{"formula": "PtSi(011) surface reaction cyclo[C(CH3)(SiCl)CHCHCHCH]* → cyclo[C(CH3)(Si)CHCHCHCH]* + Cl* (silicon termination, unit cell with b < a < c)", "xc": "rev-vdW-DF2", "remark": "this method missed its lab check; the surface itself rearranges", "Ea from the adsorbed reactant [eV]": 0.27}
{"formula": "reaction Al(dmap)* → Al* + dmap* on Cu(111)", "case": "dmap: 1-dimethylamino-2-propoxide", "xc": "optB88-vdW//rev-vdW-DF2", "remark": "the same calculation in rev-vdW-DF2 missed its lab check; the saddle has no imaginary mode on a rigid slab; DFT didn't follow the whole path", "Ea from the adsorbed reactant [eV]": 2.04}
{"formula": "the reaction CH3CHCH2* → CH3CHCH* + H* on Ru(10-11)", "xc": "optB88-vdW//rev-vdW-DF2", "remark": "the same calculation in rev-vdW-DF2 missed its lab check", "Ea from the adsorbed reactant [eV]": 0.39, "transition-state energy referenced to the vapour-phase reactant [eV]": -1.13}
{"formula": "scission of CH3CH(CH3)NCHCNC(CH2)CH3* into CH3CH(CH2)NCHCNC(CH2)CH3* and H* on the (100) face of the δ phase of Ni2Si terminated by Ni (axes b < a < c)", "xc": "RPBE//rev-vdW-DF2", "Ea from the adsorbed reactant [eV]": 1.42}
{"formula": "CCCC(a) → CCC(a) + C(a), NiAl(110), Al/Ni termination", "xc": "r2SCAN+rVV10//rev-vdW-DF2", "remark": "the same calculation in rev-vdW-DF2 missed its lab check", "Ea from the adsorbed reactant [eV]": 1.48}
{"formula": "cyclo[C(CHCH)CHCHCHCH]* + * → cyclo[C(CHCH)CCHCHCH]* + H* over Rh(211)", "xc": "RPBE//rev-vdW-DF2", "Ea from the adsorbed reactant [eV]": 0.95}
{"formula": "reaction H2* → 2 H* on Al/Sc-terminated Al3Sc(111) precovered with 10.3 H per nm²", "case": "supercell area of 1.16 nm²", "xc": "rev-vdW-DF2", "remark": "this method missed its lab check on clean surfaces' barriers", "Ea from the adsorbed reactant [eV]": 0.74, "reverse activation energy relative to the separately adsorbed products [eV]": 0.82, "transition-state energy referenced to the vapour-phase reactant [eV]": 0.61, "TS energy shift, covered minus clean surface, gas-referenced [eV]": 0.43}
{"formula": "reaction (MeCp)* → cyclo[C(CH2)CHCHCHCH]* + H* on Sc/Si-terminated ScSi(010) (axes c < a < b)", "xc": "r2SCAN+rVV10//rev-vdW-DF2", "remark": "the same calculation in rev-vdW-DF2 missed its lab check", "Ea from the adsorbed reactant [eV]": 1.04}
{"formula": "F atom transfer from adsorbed SiHF to the Si-terminated (112) surface of tetragonal WSi2, leaving SiH*", "xc": "RPBE//rev-vdW-DF2", "remark": "the surface itself rearranges", "Ea from the adsorbed reactant [eV]": 0.67}
{"formula": "surface reaction CH3CH2CH2C_ads → CH3CH2CHC_ads + H_ads on TiN(100), N/Ti termination", "xc": "r2SCAN+rVV10//rev-vdW-DF2", "remark": "the same calculation in rev-vdW-DF2 missed its lab check", "Ea from the adsorbed reactant [eV]": 0.96}
{"formula": "the reaction SiH3N(CH3)2* → N(CH3)2* + SiH3* on Si-terminated C54-TiSi2(111)", "xc": "rev-vdW-DF2", "remark": "this method missed its lab check; only an estimate, as no saddle converged", "Ea from the adsorbed reactant [eV]": 0.35, "transition-state energy referenced to the vapour-phase reactant [eV]": -0.68}
{"formula": "surface reaction CH3CCH_ads → CH3CC_ads + H_ads on CoAl(110), Al/Co termination", "xc": "RPBE//rev-vdW-DF2", "Ea from the adsorbed reactant [eV]": 0.94, "transition-state energy referenced to the vapour-phase reactant [eV]": -1.05}